According to PET-MAD (a learned potential), a Σ17(410) grain boundary in Cu with vacancies at both the loose site and the tight site has a grain boundary segregation energy per defect of -0.335 eV and an excess volume ΔV/A of 0.842 angstrom.